DFT results

r2SCAN run on scandium ruthenium phosphide ScRu₆P₄ [P-6m2, hexagonal], neutral vacant Ru site (11-fold site), 33-atom cell finished: density of states within about 0.4 eV of the Fermi energy = 0.479 states/eV per atom